Calculated properties

We ran constrained RPA (on r2SCAN's bands without spin) on Li₂AgO₂ (lithium silver oxide) (Immm, no. 71) (bands: r2scan) and found that its constrained-RPA on-site interaction U for the frontier d manifold is 2.8 eV, its cRPA U/W ratio of the frontier d bands is 2.49 and its ratio of the intersite electron-transfer energy cost to the hopping-induced orbital broadening is 3.69.